DFT results

When aqueous [WO(O2)2(OH)2]²⁻ (distorted pentagonal bipyramidal, singlet, ligand bound by 4 O; ligand, in any protonation state: peroxide) is calculated with B3LYP-D4/C-PCM with no outer waters, the shortest tungsten–ligand oxygen bond distance is 1.972 Å, the longest bond length from W to the ligand's O is 2.009 Å, the W–O(oxido) bond length is 1.750 Å, the shortest bond distance r(W–OH) is 2.011 Å and the maximum W–OH bond distance is 2.105 Å.